Calculated properties

Task: estimate the r2SCAN ΔSCF result for an In atom (with a share of the trapped electrons; neighbours O at 2.08, 2.12, 2.31 and 2.39 Å; nearest metal In at 2.80 Å; 1.97 Å from the defect) at an O vacancy (charge 0; the missing O was bonded to 4 In; nearest metals In at 1.8 Å, In at 2.0 Å, In at 2.6 Å, In at 3.0 Å and In at 3.7 Å) in amorphous-phase In2O3 (remark: not checked against measurements; a learned potential made the glass; it may ionize in a larger cell).
Answer: In 3d BE shift vs. mean In BE of the defect-free film -0.16 eV

Task: estimate the HSE06 ΔSCF on r2SCAN geometries result for an In atom (with a share of the trapped electrons; neighbours O at 2.04, 2.13 and 2.22 Å; nearest metal In at 2.78 Å; 2.87 Å from the defect) at interstitial H (charge -1; as a hydroxyl; nearest metals Zn at 2.3 Å, Zn at 2.6 Å, In at 2.9 Å, In at 3.0 Å and In at 3.3 Å) in amorphous InGaZnO4 with a low mass density of 5.24 g cm⁻³ (remark: not checked against measurements; a learned potential made the glass; metals trap two of the electrons, and in HSE06 such forms are almost never as stable as charge +1; without the cell's charged background, about 0.2 eV higher per unit of positive charge).
Answer: In 3d BE shift vs. mean In BE of the defect-free film 0.48 eV